{"formula": "GaBP2", "sg": "P3m1, No. 156", "case": "v_Ga× defect (site 2 of 2), 32-atom supercell, elemental reference states", "xc": "r²SCAN", "remark": "doubtful", "E_f [eV]": 2.2}
{"formula": "Lu2ZrO5", "case": "(001) slab, around 11 Å in thickness, indices relative to the ordered structure's axes", "xc": "vdW-DF2", "EA [eV]": 1.7}
{"formula": "Y3RhNi", "sg": "P21/m", "case": "(010) surface, 3.9 Å film", "xc": "r²SCAN", "E_surf [J/m2]": 1.1}
{"formula": "Cu2HgSiSe4", "sg": "Pmn21, No. 31", "case": "W_Hg defect, site fraction 1/4", "xc": "r²SCAN+D3(BJ)", "net spin magnetisation per cell [Bohr magnetons]": 1.935, "max. atomic spin moment ms [Bohr magnetons]": 1.050}
{"formula": "Pt7Al", "sg": "Fm-3m, No. 225", "case": "Ga_Al defect, site fraction 1/4", "xc": "GGA-PBEsol", "electronic DOS in a window of about ±0.4 eV centered on the Fermi energy [states/eV per atom]": 0.977}
{"formula": "Zr4Bi3", "sg": "I-43d", "xc": "LDA", "electronic DOS in a window of about ±0.4 eV centered on the Fermi energy [states/eV per atom]": 0.826}
{"formula": "K2MoO3S", "sg": "C2/m, No. 12", "case": "v_S× defect, 28 atoms per supercell", "xc": "HISS", "calculated largest spacing between adjacent energy levels near the Fermi level [eV]": 2.674, "calculated energy of the lowest unoccupied state relative to the highest occupied state [eV]": 2.674}
{"formula": "Mg2Cd4Y3Ag3", "sg": "Imm2", "xc": "HSE", "electronic DOS in a window of about ±0.4 eV centered on the Fermi energy [states/eV per atom]": 0.354, "mixing enthalpy with respect to F-43m Mg2YAg and F-43m Cd2YAg [meV per atom]": 9.251}